According to r2SCAN meta-GGA, MnFe6Al in Cmmm has a bulk modulus K of 162 GPa.
At the r2SCAN meta-GGA level, LaRhPdP in Cmcm shows a bulk modulus K of 130 GPa.
According to r²SCAN+rVV10, Li2Al2GeTe6 in I-42d has a bulk modulus K of 31 GPa.
According to r²SCAN+rVV10, In4SnTe4 in I-43m has a bulk modulus K of 20 GPa.
At the r²SCAN+U level, SrCa2N2 in Pbcn shows a bulk modulus K of 70 GPa.
According to r2SCAN meta-GGA, HfTa3PbB4 in Immm has a bulk modulus K of 159 GPa.
According to r2SCAN meta-GGA, La5Th3Ti4N14 in P4mm has a bulk modulus K of 170 GPa.
According to r²SCAN+U, Ca4Fe14O25 in R32 has a bulk modulus K of 148 GPa.
At the r2SCAN meta-GGA level, Ti21Ge11 in Amm2 shows a bulk modulus K of 134 GPa.
According to r2SCAN meta-GGA, K2MoO4 (potassium molybdate(VI)) in Fd-3m has a bulk modulus K of 45 GPa.
According to r²SCAN+rVV10, KBaHgSeSF in Pmmn has a bulk modulus K of 43 GPa.
At the GGA-PBEsol level, Hf3Sn2B4 in P-6m2 shows a bulk modulus K of 156 GPa.
At the r²SCAN+rVV10 level, InGa3Se5 in P3m1 shows a bulk modulus K of 34 GPa.
According to r2SCAN meta-GGA, Li4HgGe2O7 in Cc has a bulk modulus K of 74 GPa.
At the r²SCAN+U level, Ni2V2O7 (nickel pyrovanadate) in P21/c shows a bulk modulus K of 116 GPa.
At the r2SCAN meta-GGA level, La5CSb3 in P63/mcm shows a bulk modulus K of 60 GPa.